ferroelectric LiTaO3 (R3c)
functional: DFT (PBEsol)
unit-cell edge length a: 5.128 angstrom
unit cell dimension c: 13.74 angstrom
mass per unit volume: 7.512 g/cm^3
average nearest-neighbor distance: 1.935 angstrom
mean interatomic distance between tantalum and its 6 nearest neighbouring atoms: 1.984 angstrom
experiment: a = 5.153, c = 13.78 Å (rhombohedral perovskite), density = 7.451 g/cm³ (trigonal, 293 K)

CdBr2, sheet, two layers, parallel, Br over Br
functional: rev-vdW-DF2
unit-cell edge length a: 3.997 angstrom
average nearest-neighbor distance: 2.800 angstrom
height difference Δz between the highest and lowest atoms: 10.18 angstrom
distance between the centres of the two layers: 7.005 angstrom

WSeTe, 2D sheet, bilayer, parallel stacking, Te over Se
functional: PBE+D3(BJ)
unit-cell edge length a: 3.386 angstrom
average nearest-neighbor distance: 2.603 angstrom
height difference Δz between the highest and lowest atoms: 10.82 angstrom
distance between the centres of the two layers: 7.301 angstrom

Al2SeS, sheet, two layers, parallel, Se over a hollow
functional: PBE+D3(BJ)
unit-cell edge length a: 3.639 angstrom
average nearest-neighbor distance: 2.385 angstrom
height difference Δz between the highest and lowest atoms: 12.83 angstrom
distance between the centres of the two layers: 8.007 angstrom

LiCdB2 (P-6m2), 3 + 3 superlattice
functional: DFT (PBEsol)
remark: doubtful
unit-cell edge length a: 4.143 angstrom
mean interatomic distance between lithium and its 3 nearest neighbouring atoms: 2.404 angstrom

molybdenum diselenide, 2D sheet, parallel bilayer, Se-on-Se stacking
functional: PBE+D3(BJ)
unit-cell edge length a: 3.280 angstrom
average nearest-neighbor distance: 2.530 angstrom
height difference Δz between the highest and lowest atoms: 10.37 angstrom
distance between the centres of the two layers: 7.011 angstrom

Cu2TlInSe4 (No. 82)
functional: DFT (PBE)
unit-cell edge length a: 5.910 angstrom
unit cell dimension c: 11.93 angstrom
mass per unit volume: 6.075 g/cm^3
average nearest-neighbor distance: 2.508 angstrom
mean interatomic distance between selenium and its 4 nearest neighbouring atoms: 2.574 angstrom

bismuth(III) sulfide, 2D sheet, 2L, θ = 0°, S aligned over a deeper S atom
functional: PBE+D3(BJ)
unit-cell edge length a: 4.001 angstrom
average nearest-neighbor distance: 2.776 angstrom
height difference Δz between the highest and lowest atoms: 15.81 angstrom
distance between the centres of the two layers: 9.180 angstrom

SrBaHf2O6 (No. 123)
functional: DFT (LDA)
unit-cell edge length a: 4.090 angstrom
unit cell dimension c: 8.179 angstrom
mass per unit volume: 8.228 g/cm^3
average nearest-neighbor distance: 2.206 angstrom
mean interatomic distance between hafnium and its 6 nearest neighbouring atoms: 2.045 angstrom

CsK3Cd4Sb4 (No. 10)
functional: DFT (PBE)
remark: doubtful
unit-cell edge length a: 8.481 angstrom

GeSiO4 (P21)
functional: DFT (PBEsol)
unit-cell edge length a: 4.994 angstrom
lattice parameter b: 5.033 angstrom
unit cell dimension c: 7.034 angstrom
mass per unit volume: 3.094 g/cm^3
average nearest-neighbor distance: 1.665 angstrom
cell angle beta (conventional cell): 90.23 degrees

hcp hafnium
functional: DFT (PBEsol)
unit-cell edge length a: 3.156 angstrom
unit cell dimension c: 4.993 angstrom
mass per unit volume: 13.76 g/cm^3
average nearest-neighbor distance: 3.091 angstrom
mean interatomic distance between hafnium and its 12 nearest neighbouring atoms: 3.124 angstrom
experiment: a = 3.188, c = 5.042 Å (hexagonal, 293 K), density = 13.28 g/cm³ (hexagonal, 293 K)